{"compound": "Si0.5Ge0.5(100)-(2×1), with one H on each dimer atom", "system": "surface Ge atom (bonded to H and 2 Ge, and to S of the adsorbate; 0.1 Å above the adsorbate-free surface's top heavy atom) beside adsorbed atomic S, coverage 0.82 per nm²", "method": "r2SCAN+rVV10", "remark": "one random arrangement of the alloy; a bond of the surface opens", "internuclear distance of the germanium-hydrogen bond [angstrom]": 1.54, "d_min(Ge–Ge) [angstrom]": 2.43, "upper end of the Ge–Ge bond-length range [angstrom]": 2.44, "Ge(surface)-S(adsorbate) bond distance [angstrom]": 2.26}
{"compound": "NbN", "space_group": "P-6m2", "system": "C trapped at a vacancy of Nb, C next to 1 N, host N displaced off the lattice sites", "method": "r²SCAN", "remark": "not checked against measurements", "ZPE-uncorrected E_bind(C_i–vacancy) with attraction taken as positive [eV]": 2.16, "vacancy trapping energy of interstitial carbon with zero-point correction (positive when trapping is favorable) [eV]": 2.17}
{"compound": "Si dangling bond with N_3 back-bonding and an added Br, near the Si3N4/GaN interface on the polar faces", "system": "Si3N4/GaN interface #2 (N-polar, (000-1)), 1.0 Å on the amorphous Si3N4 side", "method": "HISS", "remark": "one site in one model; a lower structure may be missing; the passivant doesn't stay bonded at the defect; the defect moves or rebonds away from this site; a nearby site is lower; a lower state of another sort isn't counted; its rebonding leaves an atom further out short of a bond; the same calculation in HSE06 missed its lab check", "trap energy E_T − E_V for the +2/+1 transition, with respect to the GaN valence band [eV]": 1.11}
{"compound": "Si2CN4", "space_group": "No. 41", "system": "point defect Au(Si)", "method": "r²SCAN", "remark": "this charge state isn't settled", "Q_Bader(Au), q = +2 [e]": 0.64, "Q_Bader(Au), q = 0 [e]": 1.00, "Q_Bader(Au), q = -1 [e]": 0.90, "Q_Bader(Au), q = -2 [e]": 0.67, "Q_Bader(Au), q = -3 [e]": 0.36}
{"compound": "Si3N4 on the polar faces of Al0.25Ga0.75N", "system": "Si atom (bonded to 4 N at 1.68 to 1.88 Å; 2.4 Å from the defect's centre; 4.4 Å into the amorphous Si3N4 from the interface at the N face (000-1) of Al0.25Ga0.75N) at an N vacancy (charge +3; 5.3 Å into the amorphous Si3N4 from the interface at the N face (000-1) of Al0.25Ga0.75N) in a stack", "method": "PBEsol ΔSCF on HSE06 geometries", "remark": "atoms' shifts narrowly missed their lab check; one small model of the interface; includes a wider rearrangement of the stack; atoms move off their sites; the frozen core made Si's shifts 12% too large in test molecules", "Si 2p XPS peak shift toward higher binding energy from the average position inside the amorphous Si3N4 before the defect is introduced [eV]": 0.82, "initial-state term of the Si 2p XPS chemical shift, measured from the mean peak position within the amorphous Si3N4 layer of the model without the defect [eV]": 0.85, "Si 2p CLS, screening part (ref. mean line inside defect-free a-Si3N4) [eV]": -0.03}
{"compound": "β-Ga2O3", "space_group": "C2/m", "system": "Ca on Ga's site next to Si on Ga's site, charge 0, at a 6-fold site of Ga and a 4-fold site of Ga, C1 symmetry, local vibrational mode: the 3rd highest of 4, mainly a stretch of O-Si", "method": "PBEsol at r2SCAN's lattice", "remark": "its lab check passed, but had no case like this; may lie within the host's longitudinal optical band", "harmonic frequency [cm⁻¹]": 830}
{"compound": "Na-for-W substitution in amorphous Ni55W45", "system": "unweighted average over sites", "method": "PBEsol on r2SCAN geometries", "remark": "not checked against measurements; a learned potential made the glass; only 1 site gave a value; sites were chosen for an easy hop of the host's atom", "attractive interaction energy with a neighbouring W vacancy (negative if repulsive) [eV]": 0.55}
{"compound": "bare Ru(0001)", "system": "band of the torsion of CH3 bonded to three Ru (one mode per cell) at the reacting site after the step AlMe2(OiPr) → AlMe(OiPr)* + Me*, 1.0 nm² cell", "method": "GGA-PBEsol", "remark": "not checked against measurements; the product may have lower forms", "integrated IR absorption intensity per cell, polarised along the surface normal [km/mol]": 0.1}
{"compound": "interstitial H in amorphous Sn-Zn oxide (Sn:Zn = 1:1)", "system": "charge -1, as a hydroxyl whose O is bonded to Zn at 1.90 Å, Sn at 2.19 Å, with the next O 1.8 Å from H", "method": "r²SCAN", "remark": "a learned potential made the glass; this method's wavenumbers just missed their lab check", "harmonic O–H bond-stretching wavenumber [cm⁻¹]": 3465, "oxygen–hydrogen bond length [angstrom]": 0.976, "net atomic charge of H from Bader analysis [e]": 0.60}
{"compound": "Al on W's site beside a vacancy of S in free-standing monolayer 2H-WS2", "method": "r2SCAN+rVV10", "remark": "such values missed their lab check", "(-1/-2) double acceptor level above the valence band [eV]": 2.31, "(-1/-2) double acceptor level below the conduction band [eV]": -0.34, "(-1/-2) charge transition level relative to the vacuum level [eV]": -3.64}
{"compound": "Bi3SbTe6", "space_group": "No. 166", "system": "point defect S(Te), at the 6c lattice site of an ordered alloy, surrounded by 3 bismuth atoms averaging 3.07 Å from the site", "method": "r2SCAN+rVV10 with HSE06 band edges", "remark": "this method missed its lab check", "only stable charge state q [e]": 0.00}
{"compound": "silyl-transfer reaction Ta(CH3O)5 + Si2H6 → Ta(CH3O)4(SiH3) + SiH3OCH3 in the gas phase", "method": "ωB97M-V//ωB97X-D3(BJ)", "κ_Eck at 100 °C for the highest-lying TS": 1, "κ_Eck at 200 °C for the highest-lying TS": 1, "κ_Eck at 300 °C for the highest-lying TS": 1, "κ_Eck at 400 °C for the highest-lying TS": 1}